crystal	space group	system	method	result
Ba$_{2}$Pt$_{3}$	R$\bar{3}$m	-	MACE-MPA-0 (machine-learned potential)	wavenumber of the lowest-lying optical phonon at the Brillouin zone centre (negative if imaginary) 41.96 cm-1
Mg2HgZn3S6	P3m1	-	SevenNet-l3i5 (machine-learned potential)	wavenumber of the lowest-lying optical phonon at the Brillouin zone centre (negative if imaginary) 26.24 cm-1
magnesium indium selenide (MgIn$_{2}$Se$_{4}$)	I$\bar{4}$2m	-0.8% biaxial strain parallel to (110)	WC	wavenumber of the lowest-lying optical phonon at the Brillouin zone centre (negative if imaginary) 62.36 cm-1
Cd$_{3}$ZnSe$_{4}$	I$\bar{4}$2m	-	HSE	wavenumber of the lowest-lying optical phonon at the Brillouin zone centre (negative if imaginary) 50.15 cm-1
CsK$_{2}$BiO$_{4}$	I$\bar{4}$2m	at p = 5 GPa	r²SCAN	wavenumber of the lowest-lying optical phonon at the Brillouin zone centre (negative if imaginary) 74.60 cm-1; average electronic part of the relative permittivity 3.117; direction-averaged n(0) 1.765; birefringence Δn (n$_{e}$ − n$_{o}$) -0.030
PbGeTe$_{4}$	I422	+1% biaxial strain parallel to (001)	MACE-MPA-0 (machine-learned potential)	wavenumber of the lowest-lying optical phonon at the Brillouin zone centre (negative if imaginary) -101.9 cm-1
beta-beryllia	-	+2% [110] uniaxial strain	r²SCAN	wavenumber of the lowest-lying optical phonon at the Brillouin zone centre (negative if imaginary) 192.5 cm-1
BN	F-43m	+3.6% uniaxial strain along [001], other dimensions held	non-SCC DFTB (tight binding)	wavenumber of the lowest-lying optical phonon at the Brillouin zone centre (negative if imaginary) 768.6 cm-1